Calculated properties

In2AlGaO6 [Cm] by PBE+D3(BJ) (remark: doubtful: it includes the strain energy of another functional's geometry) → energy of mixing from InGaO3 and InAlO3 in the Cm structure -6.200 meV/atom